{"formula": "AgMgZnGaS₄", "sg": "I4̄", "xc": "r2SCAN", "formation energy per atom [eV per atom]": -1.0}
{"formula": "Ta₂WMo₂C₅", "sg": "P3m1", "xc": "PET-OMat-S (machine-learned potential)", "formation energy per atom [eV per atom]": -0.2}